trigonal PtSn2Nb2S10 [No. 164] / rev-vdW-DF2 / ΔEf: -0.7 eV atom⁻¹